DFT results

gaseous AlMe2(dmp), name: (3-dimethylaminopropyl)dimethylaluminium by ωB97X-D3(BJ) → maximum C-Al-N angle 106 deg